Simulation summary

Nb6FeRh [Pm-3] by PET-OMat-S (machine-learned potential) => bulk modulus 195 GPa
CoCuP [F$\bar{4}$3m] by GGA-PBEsol => bulk modulus 188 GPa
Fe$_{4}$Ni$_{2}$PdPt [Cmmm] by r²SCAN+rVV10 => bulk modulus 201 GPa
Al$_{4}$La$_{2}$Li$_{3}$Mg [P$\bar{4}$m2] by GGA-PBEsol => bulk modulus 46 GPa
Ag$_{4}$RuSc$_{5}$ [P4/mmm] by r²SCAN => bulk modulus 99 GPa
InO$_{3}$Sn [P$\bar{3}$1m] by r²SCAN => bulk modulus 91 GPa
Co$_{2}$Fe$_{2}$Ga$_{2}$NiPt [P$\bar{4}$m2] by GGA-PBEsol => bulk modulus 209 GPa
Ru3Co4Ag [Cm] by PET-OMat-S (machine-learned potential) => bulk modulus 189 GPa